dried a-SiO2 with strained, exposed Si sites and 1.4 free OH/nm², reaction HfCl4 → HfCl3* + Cl*, 1.45 nm² of surface per supercell
functional: r2SCAN+rVV10
remark: this method missed its lab check on barriers; one patch of a glass that a learned potential made; other bonds change too; the slab has a lower form
activation barrier from the adsorbed state: 1.01 eV
ΔE‡ relative to the separated reactants: -0.21 eV
largest barrier from a minimum on the path itself: 1.33 eV

H/Si(111) at a coverage of one H on every top-layer Si atom, etch step (*Si)3Si• + CF4(g) → (*Si)3SiF + CF3(g) (the dangling bond taking F from CF4), simulation box with 1.15 nm² in-plane area
functional: r2SCAN+rVV10
remark: this method missed its lab check on barriers; semilocal DFT tends to lower or remove radicals' barriers
activation energy from the adsorbed state: 1.26 eV
saddle-point energy relative to the separated-reactant asymptote: 1.13 eV
E_a,rev (from adsorbed products): 1.61 eV
overall barrier height (greatest energy of any state above any preceding one, desorption steps included): 1.26 eV